Computed values

KNa2Sb (#225) was studied in r2SCAN+rVV10, where its density equals 3.06 g/cm³, its energy above competing phases equals -19 meV/atom and its cohesive energy equals 2.09 eV/atom.
ScGe3Nb10S20 (C2/m) was studied in DFT (r2SCAN), where its density equals 4.64 g/cm³, its cohesive energy equals 5.27 eV/atom and its states at Fermi level equals 0.139 per eV per atom.
Within DFT (r2SCAN), Pb2IrO4 (Pbam) is found to have a density of 9.62 g/cm³, an energy above competing phases of 62 meV/atom, a cohesive energy of 4.53 eV/atom and a states at Fermi level of 0.26 per eV per atom.
Within DFT (r2SCAN), CsHf2Ti4GaSi9Te2 (P-4m2) is found to have a density of 6.09 g/cm³, an energy above competing phases of 73 meV/atom, a cohesive energy of 4.93 eV/atom and a states at Fermi level of 0.19 per eV per atom.
titanium sesquioxide (#71) was studied in hybrid DFT (HSE06), where its density equals 4.30 g/cm³. When Ti2O3 (R-3c) is measured, the density is 4.486 g/cm³ (298 K).
Mg2Co12Ni8GaB6 (#225) was studied in DFT (r2SCAN), where its density equals 7.82 g/cm³, its cohesive energy equals 4.94 eV/atom and its states at Fermi level equals 0.686 per eV per atom.
RhPd6Ag7Zn6 (#8) was studied in DFT (r2SCAN), where its density equals 10.37 g/cm³, its energy above competing phases equals 85 meV/atom, its cohesive energy equals 3.23 eV/atom and its states at Fermi level equals 0.23 per eV per atom.
Within DFT (r2SCAN), NiRu3IrPt2 (#62) is found to have a density of 16.20 g/cm³, an energy above competing phases of 96 meV/atom, a cohesive energy of 6.00 eV/atom and a states at Fermi level of 0.97 per eV per atom.
Ru3Zn (#57) was studied in DFT (r2SCAN), where its density equals 11.29 g/cm³, its energy above competing phases equals 115 meV/atom, its cohesive energy equals 5.03 eV/atom and its states at Fermi level equals 0.89 per eV per atom.
KTa14Nb4Se4 (#123) was studied in DFT (r2SCAN), where its density equals 11.80 g/cm³, its energy above competing phases equals 8 meV/atom, its cohesive energy equals 6.81 eV/atom and its states at Fermi level equals 0.67 per eV per atom.
MgSi16As20 (#12) was studied in r2SCAN+rVV10, where its density equals 3.93 g/cm³, its energy above competing phases equals 39 meV/atom and its cohesive energy equals 3.89 eV/atom.
Sn2Se3 (R-3m) was studied in r2SCAN+rVV10, where its density equals 6.06 g/cm³, its energy above competing phases equals 27 meV/atom, its cohesive energy equals 3.44 eV/atom and its states at Fermi level equals 0.30 per eV per atom.
Within DFT (r2SCAN), IrSiSe (P21/c) is found to have a density of 9.68 g/cm³, an energy above competing phases of 121 meV/atom and a cohesive energy of 5.30 eV/atom.
Within r2SCAN+rVV10, Cs3NdO3 (#12) is found to have a density of 5.12 g/cm³ and an energy above competing phases of 78 meV/atom.
CaMgAl2Si2N6 (Pc) was studied in DFT (r2SCAN), where its density equals 3.21 g/cm³, its energy above competing phases equals 27 meV/atom and its cohesive energy equals 5.55 eV/atom.
Rh2TiSn (#123) was studied in DFT (r2SCAN), where its density equals 9.83 g/cm³, its energy above competing phases equals 162 meV/atom, its cohesive energy equals 5.33 eV/atom and its states at Fermi level equals 0.97 per eV per atom.